Simulation summary

Within PBEsol, TiCo in Pm-3m is found to have a net magnetic moment μ of 0.3 μB/atom. Within LDA, antifluorite Mg2C (-3.6% strain applied along the [001] axis) is found to have a V/N of 12 Å³/atom.